crystal & space group & functional & bulk modulus K [GPa] \\
\hline
Zr3Nb2N5 & C2/m & DFT-PBEsol & 287 \\
AsHf4Sb & Cmcm & PET-MAD-S 1.6 (machine-learned potential) & 123 \\
Mo2S3Te3W & Cm & PET-OMat-S+D3(BJ) (machine-learned potential) & 70 \\
AsBr6CdTl & P312 & SevenNet-l3i5 (machine-learned potential) & 12 \\
VMoIr6 intermetallic & P-6m2 & MACE-MPA-0 (machine-learned potential) & 369 \\
Al6As6BiGaInSb & Cm & PET-MAD-S 1.6 (machine-learned potential) & 60 \\
NbRu5Al4 & P4/mmm & DFT-PBEsol & 224 \\
rhodium bismuth sulfide RhBiS2 & R-3m & HISS & 102 \\
AlGa4InS5Se & Cm & PET-MAD-S 1.6+D3(BJ) (machine-learned potential) & 36 \\
BiCs2K2O12Ta3 & Fmmm & MACE-MPA-0 (machine-learned potential) & 116 \\
ZrTi2V6Mn3 intermetallic & Immm & DFT-PBEsol & 187 \\
Ca6ZnGa & I4/mmm & MACE-MPA-0 (machine-learned potential) & 22 \\